compound & space group & system & functional & remark & defect formation enthalpy ΔH$_{f}$ [eV] \\
\hline
orthorhombic Sr$_{4}$FeSbO$_{8}$ & Cmmm & neutral O vacancy (next to 1 Fe), 28-atom supercell, referenced to the pure elements & r2SCAN & not the ground state & 5.00 \\
monoclinic Zr$_{2}$Nb$_{2}$WC$_{5}$ & Cm & neutral Zr vacancy (site 1 of 2), 30-atom supercell, referenced to the pure elements & TM & doubtful: it includes the strain energy of another functional's geometry & 6.95 \\
Mg4Ta3MnN8 & R-3m & neutral Mn-on-Ta antisite, 32-atom cell, from the pure elements & HSE06 & doubtful: it includes the strain energy of another functional's geometry & 2.56 \\
SrCa2Al & P4/mmm & neutral Sr-on-Ca antisite, 32-atom cell, from the pure elements & r2SCAN & - & 0.04 \\
monoclinic CsGaSe$_{2}$ & C2 & neutral Ga vacancy (site 2 of 2), 32-atom supercell, referenced to the pure elements & r2SCAN+rVV10 & doubtful: it includes the strain energy of another functional's geometry & 4.12 \\
rhombohedral Nb$_{3}$Mo$_{3}$SnGe & R3 & neutral N at an interstitial site, 32-atom supercell, referenced to the pure elements & HSE06 & doubtful: it includes the strain energy of another functional's geometry & 0.78 \\
Ge2TeS2 & Cc & neutral Te vacancy, 30-atom cell, from the pure elements & PET-OMAD-S (machine-learned potential) & - & 0.69 \\
monoclinic Ta$_{4}$Nb$_{3}$VC$_{8}$ & P2/m & neutral O at an interstitial site, 32-atom supercell, referenced to the pure elements & r2SCAN & - & 2.09 \\
MgIrZn2O6 & R3 & neutral Ir vacancy, 40-atom cell, from the pure elements & rev-vdW-DF2 & doubtful: it includes the strain energy of another functional's geometry & 7.68 \\
monoclinic Pt$_{7}$Ni$_{5}$ & P2/m & neutral Ni-on-Pt antisite (next to 7 Ni and 5 Pt), platinum-rich, 24 atoms/cell & HSE06 & doubtful: it includes the strain energy of another functional's geometry & 0.59 \\
Au4AgZn2Al & R-3m & neutral Al-on-Ag antisite, 32-atom cell, from the pure elements & HSE06 & doubtful: it includes the strain energy of another functional's geometry & -0.52 \\
orthorhombic Pd$_{2}$NiSe$_{4}$ & Imma & neutral Ni vacancy, 28-atom supercell, referenced to the pure elements & r2SCAN & - & 2.07 \\